{"formula": "Sc3AlN4", "sg": "Pm-3m", "xc": "LDA", "bulk modulus K [GPa]": 229}
{"formula": "aluminum antimonide", "xc": "rSCAN", "bulk modulus K [GPa]": 56, "experiment": "bulk modulus 57.3 GPa (4-coordinated)"}
{"formula": "TaNb3N4", "sg": "Pmm2", "xc": "PET-OMAD-S (machine-learned potential)", "bulk modulus K [GPa]": 300}
{"formula": "Ta2Nb2AsN3", "sg": "C2", "xc": "PET-OMAD-S (machine-learned potential)", "bulk modulus K [GPa]": 246}
{"formula": "ZnO", "sg": "R-3m", "case": "on the lattice of NiO", "xc": "PBE", "bulk modulus K [GPa]": 259, "experiment": "unstrained ZnO (wurtzite, P63mc): bulk modulus 144 GPa (single crystal, average computed from measured stiffnesses)"}
{"formula": "SiGe", "sg": "P3m1", "xc": "PET-MAD-S 1.6 (machine-learned potential)", "bulk modulus K [GPa]": 79}
{"formula": "MnFePdNi", "sg": "P4mm", "xc": "SevenNet-0 (machine-learned potential)", "bulk modulus K [GPa]": 92}
{"formula": "RbK5Br6", "sg": "C2/m", "xc": "MACE-MPA-0+D3(BJ) (machine-learned potential)", "bulk modulus K [GPa]": 17}